First-principles data

r2SCAN+D3(BJ)-ATM gives neutral V<sub>Te</sub> (site 2 of 7) in Hg<sub>4</sub>Zn<sub>3</sub>Te<sub>7</sub> (space group Cm) (42-atom supercell, elemental reference states) an E<sub>f</sub> of 1.92 eV.

r2SCAN meta-GGA gives a (0 1 0) slab of MnP-type NiGe (t<sub>film</sub> = 5.1 Å) a mean NN distance of 2.299 angstrom, a separation of the film's two opposite outermost atomic planes of 3.286 angstrom and a minimum interatomic distance of 2.294 angstrom.

r2SCAN meta-GGA gives ZrNbTa<sub>2</sub>Ge<sub>2</sub> (space group P4mm) a lattice parameter a of 3.808 angstrom, a length of lattice vector c of 7.414 angstrom, a theoretical density of 10.68 g/cc, a mean NN distance of 2.725 angstrom and an avg. distance from Ge to its 9 NNs of 2.765 angstrom.

GGA-PBEsol gives a (1 0 0) slab of Cd<sub>2</sub>SnGeP<sub>4</sub> (space group I-4) (t<sub>film</sub> = 8.7 Å) a specific surface energy of 0.75 J m-2.

PBEsol+D3 gives Ag<sub>6</sub>P<sub>2</sub>TeS<sub>7</sub> (space group Pm) (remark: doubtful: it includes the strain energy of another functional's geometry) a formation energy from the elements of -0.19 eV/atom.

r2SCAN meta-GGA gives Mg2La2Sb2N (space group I4/mmm) a formation energy from the elements of -1.17 eV/atom.

BLYP gives SnPb<sub>2</sub>CdS<sub>4</sub> (space group P4/mmm) a volume per atom of 27.3 Å3/atom.

HSE06 hybrid DFT predicts that the (100) surface of CsNa2TaS4 (space group I-42m) (14.4 Å film) has a VBM depth below vacuum of 6.53 eV.

r2SCAN meta-GGA predicts that the (10-10) surface of CaIn2Bi2 (space group P63/mmc) (8.0 Å film) has a mean NN distance of 3.094 angstrom, a separation of the film's two opposite outermost atomic planes of 8.504 angstrom and a minimum interatomic distance of 2.953 angstrom.

BEEF-vdW gives a (10-10) slab of PtNi<sub>3</sub> (space group R-3m) (t<sub>film</sub> = 6.8 Å) a total magnetic moment per atom of 0.62 μB/atom.

DFT-LDA predicts that neutral V<sub>In</sub> in Pt<sub>4</sub>InP (space group P4/mmm) (24-atom supercell, elemental reference states) (remark: doubtful: it includes the strain energy of another functional's geometry) has an E<sub>f</sub> of 4.23 eV.

HSE06 hybrid DFT predicts that LaAlS<sub>3</sub> (space group R-3c) has a formation energy from the elements of -1.72 eV/atom.

GGA-PBEsol gives neutral V<sub>F</sub> in TlCrF<sub>6</sub> (space group R-3) (supercell size: 32 atoms) a total magnetization of the cell of 11 Bohr magnetons and a highest spin magnetic moment among all atomic sites of 2.615 Bohr magnetons.

r2SCAN+rVV10 predicts that Ag<sub>Al</sub> in w-AlN (1-in-36 replacement) has a total magnetization of the cell of 2 Bohr magnetons and a highest spin magnetic moment among all atomic sites of 0.403 Bohr magnetons.

r2SCAN meta-GGA gives Cd<sub>2</sub>BiSbO<sub>6</sub> (space group R3) a theoretical density of 7.918 g/cc, a mean NN distance of 2.086 angstrom, a lattice parameter a of 5.715 angstrom, a length of lattice vector c of 14.49 angstrom, an avg. distance from Bi to its 6 NNs of 2.379 angstrom and an avg. distance from Sb to its 6 NNs of 2.004 angstrom.

GGA-PBEsol predicts that a (110)-oriented slab of TaAuAg (around 8 Å in thickness) has an electronic DOS in a window of about ±0.2 eV centered on the Fermi energy of 0.661 states/eV per atom.